harmonic transition-state theory on rev-vdW-DF2 gives the elementary step SiBr2* → SiBr* + Br* on the Si termination of C54-TiSi2(111) at 17.6 nm⁻² Si precoverage (slab area 1.36 × 10⁻¹⁴ cm² per cell) (remark: this method missed its lab check on clean surfaces' barriers; the surface itself rearranges; the layer rearranges into a lower form than its reference; the layer has a lower arrangement that the search missed; the barrier may be far too high, as the path may not begin at the reactant's lowest pose; the search may have missed a lower arrangement of the layer) a log10 of the rate constant of the forward reaction in s⁻¹ at 200 °C of 7.3, a log10 of the rate constant of the forward reaction in s⁻¹ at 300 °C of 8.2, a log10 of the rate constant of the forward reaction in s⁻¹ at 400 °C of 8.9 and a log10 of the reverse rate constant in s⁻¹ at 300 °C, per site at unit coverages of 4.7. r²SCAN + SOC + Boltzmann transport with a constant relaxation time predicts that cubic NaLuPd6O8 [Pm-3] (r2SCAN-optimized geometry) (remark: the same calculation in r2SCAN missed its lab check on Hall coefficients for a constant mean free path; it has a gap, or nearly one, in some functional, so may be no metal) has an ordinary low-field Hall coefficient R_H at 295 K (negative for electrons) of 6.73 ×10⁻¹⁰ m³/C. B3LYP-D4/C-PCM with no outer waters gives [In(C6H4O2)2(H2O)2]⁻ dissolved in water (octahedral, singlet, ligand bound by 4 phenolic O; ligand, in any protonation state: catecholate) a maximum harmonic vibrational wavenumber of 3821 cm^-1. a collision-limit estimate on ωB97M-V//PBE0-D3(BJ) gives the gas-phase reaction Mo(CO)5(py) → Mo(CO)4(py) + CO (py: pyridine) (remark: not checked against measurements) an upper bound on log10(k∞/s⁻¹) at 200 °C of 3.1, an upper bound on log10(k∞/s⁻¹) at 300 °C of 5.9 and an upper bound on log10(k∞/s⁻¹) at 400 °C of 7.8.